DFT results

When the initial uptake of tetrakis(dimethylamido)hafnium after the inhibitor acetic acid (100 Pa; a layer with a one-molecule gap in each cell wherever it stays) on bare W(110) surface against an AlN(0001) surface with mixed NH2/NH3 termination, three NH2 for every NH3 on the top Al atoms (10 Pa precursor partial pressure) is calculated with transition-state theory on optB88-vdW//r²SCAN+rVV10 (no better than guessing on published processes) (remark: r2SCAN+rVV10 missed its lab check on sticking probabilities; first steps on ideal surfaces, not a film's selectivity; this approach missed its lab check on selectivity; uptake on W(110) is rough), the log10 of the uptake selectivity for W(110) over AlN (ratio of rates) at 150 °C is -21.0, the log10 of the uptake selectivity for W(110) over AlN (ratio of rates) at 250 °C is -17.5 and the log10 of the uptake selectivity for W(110) over AlN (ratio of rates) at 350 °C is -15.0.